Computed values

compound, system, functional, closest Mg-Rh approach [Å], QTAIM (Bader) atomic charge of the Mg solute [e], "GB expansion along the plane normal, referenced to the clean GB [Å]"
Mg solute at the fcc Rh Σ5 (001) twist boundary, "substituting for Rh, 2.77 solute atoms per nm²", DFT-r2SCAN, 2.77, 1.61, 0.03